Calculated properties

DFT-r2SCAN gives Ag4MnSe4 (I-42m, #121) a nearest neighbours (Mn–Se) of 2.38 Å and a nearest neighbours (Ag–Se) of 2.55 Å.

DFT-r2SCAN gives Y5Sn2Si2 (Cmce, #64) a nearest neighbours (Si–Si) of 2.76 Å, a nearest neighbours (Y–Si) of 3.00 Å and a nearest neighbours (Y–Sn) of 3.11 Å.

DFT-r2SCAN predicts that Y5Rh2Ir (Pbam, #55) has a nearest neighbours (Y–Ir) of 2.73 Å and a nearest neighbours (Y–Rh) of 2.84 Å.

r2SCAN+rVV10 gives LiCaPaS4 (Imma, #74) a nearest neighbours (Li–S) of 2.49 Å, a nearest neighbours (Pa–S) of 2.58 Å and a nearest neighbours (Ca–S) of 2.79 Å.

DFT-r2SCAN gives V6CoAl (Pm-3, #200) a nearest neighbours (V–V) of 2.28 Å, a nearest neighbours (V–Co) of 2.61 Å and a nearest neighbours (V–Al) of 2.64 Å.

DFT-r2SCAN predicts that NaPd3H2 (Cmmm, #65) has a nearest neighbours (Pd–H) of 1.84 Å and a nearest neighbours (Na–H) of 2.45 Å.

DFT-r2SCAN gives CaLa2In2 (P4/mbm, #127) a nearest neighbours (In–In) of 3.01 Å, a nearest neighbours (La–In) of 3.37 Å and a nearest neighbours (Ca–In) of 3.42 Å.

DFT-r2SCAN gives Y3HfNi8 (R3m, #160) a nearest neighbours (Ni–Ni) of 2.45 Å, a nearest neighbours (Y–Ni) of 2.86 Å and a nearest neighbours (Hf–Ni) of 2.88 Å.